Computed values

Crystal, Symmetry, System, Method, Lowest zone-center optical phonon frequency (negative if imaginary) [cm⁻¹]
tetragonal FePt6Cu, "P4/mmm, #123", -, DFT (r2SCAN), 78.55
cubic PbSiO4, "F-43m, #216", -, DFT (r2SCAN), -156.6
orthorhombic Y2NiPdSi, "Imm2, #44", -, PET-OMat-S (machine-learned potential), 109.4
rhombohedral ordered Na0.5Li0.5GeCl3, "R3, #146", -, DFT (r2SCAN), 45.54
hexagonal Ti2PBi, "P6_3/mmc, #194", -, PET-MAD-S 1.6 (machine-learned potential), 73.70
WRu4NiAl2, R-3m, -, SevenNet-l3i5 (machine-learned potential), 81.61
hexagonal BaPdSe3, "P6_3/mmc, #194", -, DFT-PBEsol, -47.95
CBr4N2S3, Pna21, at 3 GPa, rVV10, 38.05